Computed values

An O atom (bonded to 2 In and 1 Zn; 3.36 Å from the defect) at interstitial H (charge -1; as a hydroxyl; nearest metals Zn at 2.3 Å, Zn at 2.4 Å, Zn at 2.8 Å, Zn at 2.8 Å and In at 2.8 Å) in amorphous In-Ga-Zn oxide (In:Ga:Zn = 5:1:6) was studied in HSE06 on r²SCAN geometries (remark: such values missed their lab check; a learned potential made the glass; it may ionize in a larger cell; metals trap two of the electrons, and in HSE06 such forms are almost never as stable as charge +1; includes a lasting rearrangement of the glass), where its ¹⁷O quadrupolar coupling constant C_Q equals -5.46 MHz. Within r2SCAN, the exchange of a host Zr atom with a neighboring Zr vacancy in ZrAl in Cmcm (3.37 Å jump with fractional vector 1, 0, 0) (remark: not checked against measurements) is found to have an activation barrier for the jump of 2.55 eV. Within r²SCAN+rVV10, the band of the Ge-Si stretch of SiH3 bonded to Ge (one mode per cell) at the reacting site after the step SiH3CH3(g) → SiH3* + CH3* (at the two atoms of one dimer (bare Ge and bare Ge)) on Si(001)-2×1 with all other surface sites capped by H (2.4 nm² cell) (remark: the product may have lower forms) is found to have a mean length of the bonds involved in the stretch of 2.370 Å and a Cartesian force constant of the bonded pair projected onto the bond axis of 8.6 eV/Å². The {100}-microfaceted close-packed step (A step) on the (111) surface of aluminum in Fm-3m (unreconstructed, one layer high, from the vicinal (112) surface with terraces 6.6 Å wide) was studied in RPBE on rescaled PBEsol geometries (remark: such dipoles came out smaller than the few measured ones), where its dipole moment per step-edge period μ_step (positive for a work function decrease) equals -0.062 D. w-Al0.75Sc0.25N with 6.25% Si and 2.08% compensating vacancies on the cation sublattice ((0001) film at -1% biaxial strain, one quasi-random Al32Sc12Si3N48 cell) was studied in r²SCAN+rVV10 (remark: not checked against measurements), where its c-axis longitudinal acoustic velocity with piezoelectric stiffening equals 9.44 km/s. the elementary step CH2CHCHCHCHCH* + * → CH2CHCHCCHCH* + H* on Cu(111) was studied in rev-vdW-DF2 (remark: this method missed its lab check), where its activation barrier relative to the adsorbed reactant equals 1.18 eV. Within DD-PBE0 on r²SCAN geometries, an Mo atom dissolved interstitially in amorphous Si4O5N2 (charge +3, Fermi level at mid-gap, mean over cells' lowest sites) (remark: not checked against measurements; a learned potential made the glass) is found to have an insertion energy relative to an isolated Mo atom of 1.12 eV. Within r²SCAN+rVV10 on rescaled rev-vdW-DF2 geometries, Hf in place of one Si atom in the top plane of the Ru/Si-terminated CsCl-type RuSi(110) surface (remark: the same calculation in rev-vdW-DF2 missed its lab check on pure metals) is found to have a substitution energy of Hf for Si relative to bulk Hf and bulk Si of -0.71 eV and a seg. energy (ref. like site at depth 4.2 Å, negative favors this site) of -0.26 eV. Within HSE06+rVV10 on r²SCAN+rVV10 geometries, Rh/InSe monolayer with one upper-face Se monovacancy (one Rh atom, no substrate) (remark: the same calculation in r2SCAN+rVV10 missed its lab check) is found to have a −ΔE_ads at the most stable site, relative to the free atom of 5.93 eV, an energy at the top of the pass-through barrier, relative to the atom far from the sheet of -2.70 eV, an energy of the most strongly bound site measured from the adatom state on the pristine sheet of -2.85 eV and a saddle-point energy for permeation through the sheet, relative to an adatom on the pristine sheet of 0.39 eV. Within r²SCAN+rVV10, a near-interface Si dangling bond with two C and one N back-bonds at nitrided SiO2 on 4H-SiC(11-20) (0.6 Å into the 4H-SiC from interface 1, total charge 0, reaction: Si-F + H2O → Si-OH + HF) (remark: one path at one site in one model; an end point may not be fully relaxed; not checked against measurements) is found to have a transition state (TS) energy with the non-interacting neutral passivated defect and H2O gas molecule as the reference of 1.24 eV and a final-state energy relative to the isolated neutral passivated site and gas-phase H2O of 0.83 eV. a regular In-O bond near the interface of amorphous HfO2 on amorphous InGaZn4O7 (0.7 Å into the amorphous InGaZn4O7 from interface 2, total charge 0, reaction: In-O + H2 → In-H + H-O) was studied in r²SCAN+rVV10 + transition-state theory with a kT/h prefactor (remark: one path at one site in one model; not checked against measurements), where its log10(kf/s⁻¹) with zero-point energy correction at 125 °C equals -5.1, its log10(kf/s⁻¹) with zero-point energy correction at 400 °C equals 2.5, its log10(k_reverse [s⁻¹]) at 125 °C, incl. ZPE equals -1.7 and its log10(k_reverse [s⁻¹]) at 400 °C, incl. ZPE equals 4.5. an isolated neutral V–Kr atom pair (lowest electronic state found, relative to the separate atoms) was studied in scalar-relativistic r²SCAN (remark: not checked against measurements), where its two-body interaction energy at 0.25 Å separation equals 8776.4 eV, its two-body interaction energy at 0.3 Å separation equals 5755.8 eV, its two-body interaction energy at 0.35 Å separation equals 3992.9 eV, its two-body interaction energy at 0.4 Å separation equals 2726.3 eV, its two-body interaction energy at 0.45 Å separation equals 1917.0 eV and its two-body interaction energy at 0.5 Å separation equals 1394.3 eV.